First-principles data

Formula, Space group, System, lab value, Method, Remark, Result
TiTa2Ge2, P4/mbm, "(100) surface, 6.7 Å film", -, HSEsol, -, vacuum work function 4.35 eV
tetragonal Sr₃CaFe₄O₁₂, "P4/mmm, #123", "Ru_Fe, 1 in 8", -, r2SCAN+rVV10, -, DOS within ~0.4 eV of EF 0.157 states/eV per atom; spin polarisation in the vicinity of the Fermi level 9.73 %; max. atomic spin moment ms 3.629 Bohr magnetons
hexagonal rhenium(VI) oxide (101̄0) surface, "P6/mmm, #191", 12.3 Å film, ReO3 (Pm-3m): work function = 6.75 eV (polycrystalline thin film), DFT (PBEsol), -, vacuum work function 6.45 eV
hexagonal Mn₆Ge₂P (101̄0) surface, "P6̄2m, #189", 5.5 Å film, -, DFT (PBEsol), -, vacuum work function 4.61 eV
Zr7C3N4, C2/m, -, -, DFT-LDA, -, DOS within ~0.4 eV of EF 0.263 states/eV per atom
Li9NS3, Pm-3m, "neutral He interstitial, 52-atom cell", -, B1WC, -, calculated widest DOS gap near the Fermi level EF 3.429 eV; calculated highest occupied to lowest unoccupied eigenvalue gap 3.429 eV
B1 cadmium(II) selenide, -, "As_Cd, 1 in 16", -, r2SCAN meta-GGA, doubtful, energy of substitution 1.54 eV
trigonal CrWCN, "P3m1, #156", -, -, PBEsol+DMFT, -, maximum PM-phase persistent d-shell moment 0.312 Bohr magnetons; highest instantaneous on-site magnetic moment of the d electrons 1.938 Bohr magnetons; mass enhancement factor 1.278